Calculations on one N2 molecule in amorphous SiO2 of low density (at one cell's bottleneck, centred 2.89 Å from the nearest atom of the undisturbed glass, closest contact N to O 2.94 Å, at the transition state) with r2SCAN+rVV10 (remark: the glass is a bond-switching model; the top is approximate, as no saddle converged) yield a Bader charge of the molecule of 0.00 e, a bond length in the molecule of 1.112 Å, a largest displacement of an atom of the glass of 0.08 Å and a strain energy of the glass of 0.01 eV.